[Boltzmann equation in r²SCAN+U] In₂O₇V₂ (C2/m, no. 12) (remark: without scattering by spins): lattice thermal conductivity anisotropy κ_max/κ_min at 300 K (r2SCAN+U, BTE) = 1.08, smallest principal value of the lattice thermal conductivity tensor at 300 K from the Boltzmann transport equation with r²SCAN+U = 4.35 W/m·K, orientation-averaged phonon thermal conductivity at T = 300 K from r²SCAN+U Boltzmann transport calculations = 4.47 W/m·K, mean phonon thermal conductivity κph at 300 K and 50 nm grain size calculated using r2SCAN with a Hubbard U correction = 2.9 W/m·K
[r²SCAN+rVV10] Sb₅Se (Imm2, no. 44): mean atomic volume = 29.0 Å^3/atom
[HSE06+D3] CsO₃Sb (R3̄, no. 148): calculated band-gap energy = 4.58 eV
[r²SCAN] B₄PuRu (Cmmm, no. 65), (221) surface plane: E_surf = 2.32 J/m2
[r²SCAN] InNi₆Ta (P4/mmm, no. 123): bulk modulus B0 = 204 GPa
[r²SCAN] As₃Be₂PSn₂ (C2, no. 5), (111) surface plane (remark: may be polar): E_surf = 0.90 J/m2
[HSE] O₂RbSc (P6₃/mmc, no. 194): calculated band-gap energy = 5.09 eV
[r²SCAN+rVV10] cubic perovskite BaNbO₃, (110) surface plane: work function φ = 3.06 eV
[HSE] AlCu₂GaSe₄ (I4̄, no. 82): calculated lowest direct bandgap = 1.79 eV, ρ = 5.08 g/cm³, ΔE vs. competing phases = 1 meV per atom
[r²SCAN] Cu₄Ge₂Zr₃ (P6̄2m, no. 189): formation enthalpy = -0.53 eV atom⁻¹
[HSE06, with r²SCAN's spin-orbit correction] KSb₂Se₄ (P1̄, no. 2): calculated band gap energy Eg of the photodiode material = 1.59 eV
[r²SCAN] O₉Ta₃Y (P2₁/m, no. 11): modulus of elasticity in shear = 93 GPa, elastic modulus = 231 GPa
[Boltzmann equation in the hybrid HSE06] monoclinic Cu₂S₃Si: wave-like tunneling fraction of κL at 300 K from the Boltzmann transport equation with HSE06 = 6.26 %, anisotropy factor κ_lat(max)/κ_lat(min) at T = 300 K from the BTE with the HSE06 hybrid functional = 1.34, lattice thermal conductivity along the least conductive direction at 300 K (BTE, HSE06) = 2.47 W/m·K, mean ratio of phonon linewidth to phonon frequency at 300 K from the Boltzmann equation with HSE06 force constants = 4.79 %, average lattice thermal conductivity at 300 K (HSE06) = 2.77 W/m·K [experiment: thermal conductivity 1.2 W/(m K) (low-temperature allotrope, polycrystal, 298 K)]
[HSE] GaInO₆Te (P321, no. 150): calculated band-gap energy = 3.55 eV
[r²SCAN] GaGd₃O (Pnma, no. 62), (101) surface plane: E_surf = 1.10 J/m2
[r²SCAN] Bi3Ru3O11 (Pn-3) (remark: the magnetic order is undecided): net magnetic moment μ = 0.04 μB per atom